First-principles data

Crystal; Symmetry; Case; Method; Remark; Result
YCuSi₂ (1 3 1); Cmcm; -; r²SCAN; -; work function 3.95 eV
SrCd2O3; Immm; (103) surface; r²SCAN; -; ionization potential 4.30 eV
K₂NiO₂; I4/mmm; temperature: 300, grain: 20, mass of: O, mass: 39.0; Boltzmann equation in r2SCAN+U, with O's mass set to 39; without scattering by spins; "lattice thermal conductivity along b at 300 K by the Boltzmann equation in r2SCAN+U, with one element's mass changed 2.86 W/(m K); lattice thermal conductivity along c at 300 K by the Boltzmann equation in r2SCAN+U, with one element's mass changed 3.43 W/(m K); mean lattice thermal conductivity in grains of 20 nm at 300 K by the Boltzmann equation in r2SCAN+U, with one element's mass changed 1.75 W/(m K)"
MnCoP; Pnma; (112) surface; r²SCAN; -; work function 4.42 eV
Bi₂₄V₂O₄₁; P222; -; GGA-PBEsol; -; "largest longitudinal piezoelectric stress coefficient 0.42 C/m²; largest longitudinal piezoelectric strain coefficient 9.4 pC/N; largest longitudinal piezoelectric voltage coefficient 28.5 mV m/N; largest piezoelectric shear coefficient 30.2 pC/N; hydrostatic piezoelectric coefficient 0.0 pC/N; largest coupling of a longitudinal thickness vibration 0.6 %"
AgZn₂GaSe₄; I-42m; -; Boltzmann equation in the hybrid HSE06; -; "share of the lattice thermal conductivity that is tunnelling between modes at 300 K by the Boltzmann equation in HSE06 3.00 %; ratio of the best direction's lattice thermal conductivity to the worst's at 300 K by the Boltzmann equation in HSE06 1.02; lattice thermal conductivity in its worst direction at 300 K by the Boltzmann equation in HSE06 3.54 W/(m K); mean width of the phonons, as a share of their frequency, at 300 K by the Boltzmann equation in HSE06 1.90 %; mean lattice thermal conductivity at 300 K by the Boltzmann equation in HSE06 3.60 W/(m K); mean lattice thermal conductivity in HSE06 at 300 K in grains of 20 nm 1.2 W/(m K)"
BaCuCl₃; P2₁/c; -; HSE; -; calculated band gap 4.48 eV
ScW2Al4; I4/mmm; -; Eliashberg theory (on r2SCAN's linear response, with PBEsol's spin-orbit correction); -; "Sommerfeld coefficient γ in r2SCAN, with any correction for spin-orbit coupling 7.85 mJ/(mol K²); superconducting temperature by anisotropic Eliashberg theory in r2SCAN, with any correction for spin-orbit coupling 0.0 K; electron-phonon coupling λ in r2SCAN, with any correction for spin-orbit coupling 0.25; superconducting temperature by isotropic Eliashberg theory in r2SCAN, with any correction for spin-orbit coupling 0.0 K; product of λ and the phonons' mean square energy 162.2 meV²; logarithmic mean energy of the phonons that couple in r2SCAN, with any correction for spin-orbit coupling 20.5 meV"